Simulation summary

| Compound | Symmetry | System | Theory | Result | measured |
|---|---|---|---|---|---|
| tin(IV) oxide (SnO2) | P3_221 | (0001) face, 6.3 Å thick | HSE06 | IP 9.01 eV | SnO2 (P42/mnm): ionisation energy = 7.9 eV (valence band maximum relative to vacuum) |
| GeBiSbTe4 | R3m | - | HSE06 | computed direct gap Eg,dir 0.667 eV | GeBiSbTe4 (trigonal, R-3m): band gap = 0.2 eV |